Compound; Symmetry; System; Theory; Remark; Result; expt.
MgLa3Ru; Pm-3m; -; rSCAN; -; D(E) averaged from about 0.2 eV below to about 0.2 eV above EF 0.924 states/eV per atom; -
V7Ir; I4/mmm; -; LDA; -; D(E) averaged from about 0.2 eV below to about 0.2 eV above EF 0.880 states/eV per atom; -
LiTiPb2O6; R3; -; r2SCAN; -; D(E) averaged from about 0.2 eV below to about 0.2 eV above EF 0.274 states/eV per atom; -
Pt2Cu3; I4/mmm; -; mBEEF; -; D(E) averaged from about 0.2 eV below to about 0.2 eV above EF 0.527 states/eV per atom; -
TaPd7; Fm-3m; -; LDA; -; D(E) averaged from about 0.2 eV below to about 0.2 eV above EF 0.788 states/eV per atom; -
Ba2SrFeO6; Fm-3m; -; r2SCAN; -; "D(E) averaged from about 0.2 eV below to about 0.2 eV above EF 0.455 states/eV per atom; spin polarisation near the Fermi level -99.97 %; GH 42.74 GPa; aggregate Young's modulus Y (VRH) 113.8 GPa; second-order elastic constant C11 221.8 GPa; second-order elastic constant C12 58.21 GPa"; -
Te3Se4; C2/m; at 1.5 GPa; vdW-DF3-opt2; -; D(E) averaged from about 0.2 eV below to about 0.2 eV above EF 0.191 states/eV per atom; -
HfAlN; P4/nmm; -; PBEsol; -; "D(E) averaged from about 0.2 eV below to about 0.2 eV above EF 0.307 states/eV per atom; GH 91.87 GPa; aggregate Young's modulus Y (VRH) 225.9 GPa; second-order elastic constant C11 336.1 GPa; second-order elastic constant C12 151.5 GPa; second-order elastic constant C13 74.62 GPa"; -
MnFe2Al4; R-3m; -; PBEsol; -; "D(E) averaged from about 0.2 eV below to about 0.2 eV above EF 0.459 states/eV per atom; spin polarisation near the Fermi level -11.72 %; maximum site-projected spin moment 2.793 μ_B; spin-orbit-induced magnetic anisotropy energy (positive for an easy axis) 0.044 meV atom⁻¹; magnetocrystalline anisotropy energy density (positive for an easy axis) 0.541 MJ/m³; element-resolved orbital moment for the most magnetic element 0.021 μ_B"; -
Au4Ag; I4/m; -; HSE06; -; D(E) averaged from about 0.2 eV below to about 0.2 eV above EF 0.206 states/eV per atom; -
BiNi2GaO6; R3; -2.4% biaxial strain in the (11-20) plane; PBEsol; -; "D(E) averaged from about 0.2 eV below to about 0.2 eV above EF 0.351 states/eV per atom; spin polarisation near the Fermi level -24.41 %; maximum site-projected spin moment 1.061 μ_B; E_strained − E_unstrained 9.010 meV atom⁻¹; average of the two in-plane principal stresses (tension taken as positive) -5.808 GPa"; -
W2Co3Ag3; Amm2; -; TM; -; D(E) averaged from about 0.2 eV below to about 0.2 eV above EF 1.017 states/eV per atom; -
Re4FeAl5; P4/mmm; -; HSE06; -; D(E) averaged from about 0.2 eV below to about 0.2 eV above EF 0.670 states/eV per atom; -
LuAuSi; P-6m2; +1.5% uniaxial strain along [0001]; MS0; -; "D(E) averaged from about 0.2 eV below to about 0.2 eV above EF 0.219 states/eV per atom; E_strained − E_unstrained 0.470 meV atom⁻¹; longitudinal stress in uniaxial tension (+) or compression (−) 0.937 GPa"; -
alpha-arsenic; -; +4.5% uniaxial strain along [11-20], other dimensions held; r2SCAN+D3(BJ); doubtful: the k-mesh, or the interpolation on it, may be too coarse; D(E) averaged from about 0.2 eV below to about 0.2 eV above EF 0.083 states/eV per atom; -
W; Pm-3n; -0.5% uniaxial strain along [110]; PBEsol; doubtful; D(E) averaged from about 0.2 eV below to about 0.2 eV above EF 0.361 states/eV per atom; -
Ca6Pt2Au; P-31m; -; PBEsol; -; D(E) averaged from about 0.2 eV below to about 0.2 eV above EF 0.565 states/eV per atom; -
Ti2Ru; P-3m1; -; r2SCAN; -; "D(E) averaged from about 0.2 eV below to about 0.2 eV above EF 0.616 states/eV per atom; spin polarisation near the Fermi level 6.11 %; GH 75.26 GPa; aggregate Young's modulus Y (VRH) 197.4 GPa; second-order elastic constant C11 271.2 GPa; second-order elastic constant C12 126.5 GPa"; -
Mn3Sn; Fm-3m; -; HSE06; not the ground state; "D(E) averaged from about 0.2 eV below to about 0.2 eV above EF 0.545 states/eV per atom; spin polarisation near the Fermi level -69.41 %; maximum site-projected spin moment 4.316 μ_B"; Mn3Sn (phase not stated): ordered moment 3 μB (for Mn, approximate, non-collinear 120 degree order)
Mn4CoPtNi4; P4/m; +3% biaxial strain in the (001) plane; optB86b-vdW; not the ground state; "D(E) averaged from about 0.2 eV below to about 0.2 eV above EF 1.004 states/eV per atom; spin polarisation near the Fermi level 12.81 %; maximum site-projected spin moment 3.138 μ_B"; -
Mg2Ta2Sc; I4/mmm; -; LDA; -; D(E) averaged from about 0.2 eV below to about 0.2 eV above EF 0.768 states/eV per atom; -
In2CuVS4; Amm2; -; LDA; -; "D(E) averaged from about 0.2 eV below to about 0.2 eV above EF 0.396 states/eV per atom; spin polarisation near the Fermi level 29.52 %; maximum site-projected spin moment 1.427 μ_B"; -
ordered Sr0.5Ca0.5Mg2Cu2; P-1; -; HSE06; -; D(E) averaged from about 0.2 eV below to about 0.2 eV above EF 0.413 states/eV per atom; -
ZrPt3Ge2Si2; Pm; -; mBEEF; -; D(E) averaged from about 0.2 eV below to about 0.2 eV above EF 0.383 states/eV per atom; -
FeNiAs; P-62m; spins up-up-down; PBEsol; -; "D(E) averaged from about 0.2 eV below to about 0.2 eV above EF 0.785 states/eV per atom; spin polarisation near the Fermi level -18.00 %; maximum site-projected spin moment 1.999 μ_B; energy relative to the FM-initialized state 23.17 meV per Fe atom"; -
Ag7Al; Fmmm; +3% shear strain between [010] and [100]; PBEsol; -; "D(E) averaged from about 0.2 eV below to about 0.2 eV above EF 0.284 states/eV per atom; E_strained − E_unstrained 2.397 meV atom⁻¹; τ_shear 1.618 GPa"; -
Ag8Ni; I4/mmm; -; vdW-DF-cx; -; D(E) averaged from about 0.2 eV below to about 0.2 eV above EF 0.341 states/eV per atom; -
Ta2Rh2In; I4/mmm; -; PBEsol; -; D(E) averaged from about 0.2 eV below to about 0.2 eV above EF 0.772 states/eV per atom; -
Hf2TaS2Se4; P3m1; -1.6% uniaxial strain along [0001]; vdW-DF-C09; -; D(E) averaged from about 0.2 eV below to about 0.2 eV above EF 0.310 states/eV per atom; -
Cu2Te; Cmcm; +2% biaxial strain in the (010) plane; HSE06+D3(BJ); -; D(E) averaged from about 0.2 eV below to about 0.2 eV above EF 0.291 states/eV per atom; -
CoAuSn2; P-3m1; -; PBEsol; -; "D(E) averaged from about 0.2 eV below to about 0.2 eV above EF 0.554 states/eV per atom; avg. Fermi velocity vF 6.311 10⁵ m/s"; -
TiFe2Zn; P4/mmm; -; WC; doubtful; "D(E) averaged from about 0.2 eV below to about 0.2 eV above EF 0.870 states/eV per atom; avg. Fermi velocity vF 2.000 10⁵ m/s; spin polarisation near the Fermi level -59.95 %; maximum site-projected spin moment 1.767 μ_B"; -